DFT results

Within r2SCAN, cubic ThRu2Al in Fm-3m, #225 is found to have a V/N of 17.8 Å³ per atom.